- TiS<sub>2</sub> (Pa-3, cubic): rev-vdW-DF2 polycrystalline transverse sound velocity 3.335 km/s, Debye temperature from elastic constants 427.0 K [experimental value: TiS2 (P-3m1): Debye temperature 234 K (calorimetric, from T^3 term below 7 K, low-temperature heat capacity)]
- Ni<sub>4</sub>Cu<sub>5</sub> (I4/mmm, tetragonal): r2SCAN meta-GGA polycrystalline transverse sound velocity 2.772 km/s, Debye temperature from elastic constants 416.2 K
- CaCoPtSi<sub>2</sub> (I-4m2, tetragonal): GGA-PBEsol polycrystalline transverse sound velocity 2.924 km/s, Debye temperature from elastic constants 387.0 K
- SnSc<sub>2</sub>Se<sub>2</sub>Te<sub>2</sub> (P1, triclinic): SevenNet-0+D3(BJ) (machine-learned potential) polycrystalline transverse sound velocity 1.733 km/s, Debye temperature from elastic constants 192.1 K
- YInPt2O7 (Imma): GGA-PBEsol polycrystalline transverse sound velocity 3.269 km/s, Debye temperature from elastic constants 480.2 K
- SrO<sub>6</sub>Br<sub>2</sub> (C2/c, monoclinic), on the lattice of BaO6Br2: GGA-PBEsol polycrystalline transverse sound velocity 1.702 km/s, Debye temperature from elastic constants 214.5 K
- GaAlPSb (Pmc2<sub>1</sub>, orthorhombic): r2SCAN meta-GGA polycrystalline transverse sound velocity 3.115 km/s, Debye temperature from elastic constants 354.5 K
- Sc2Se3 (Pnma): rev-vdW-DF2 polycrystalline transverse sound velocity 2.770 km/s, Debye temperature from elastic constants 333.4 K
- MgCrRh<sub>4</sub>Ga<sub>2</sub> (P4/mmm, tetragonal): r2SCAN meta-GGA polycrystalline transverse sound velocity 3.201 km/s, Debye temperature from elastic constants 443.9 K
- CaFeNiSi<sub>2</sub> (C2, monoclinic): SevenNet-0 (machine-learned potential) polycrystalline transverse sound velocity 3.045 km/s, Debye temperature from elastic constants 408.7 K
- ScNiO<sub>3</sub> (R3c, rhombohedral): GGA-PBEsol polycrystalline transverse sound velocity 3.564 km/s, Debye temperature from elastic constants 553.6 K
- PtGeS (Pca2<sub>1</sub>, orthorhombic): r2SCAN meta-GGA polycrystalline transverse sound velocity 2.986 km/s, Debye temperature from elastic constants 383.3 K
- ZrRhPdPt (Pmmm, orthorhombic): r2SCAN meta-GGA polycrystalline transverse sound velocity 2.819 km/s, Debye temperature from elastic constants 373.4 K
- TiCoNiCu (Pmmm, orthorhombic): GGA-PBEsol polycrystalline transverse sound velocity 3.517 km/s, Debye temperature from elastic constants 518.2 K
- Ti<sub>4</sub>CoPt (P4/mmm, tetragonal): r2SCAN meta-GGA polycrystalline transverse sound velocity 3.014 km/s, Debye temperature from elastic constants 404.4 K
- Ba3MnBi2O9 (P-3m1): GGA-PBEsol polycrystalline transverse sound velocity 3.062 km/s, Debye temperature from elastic constants 415.3 K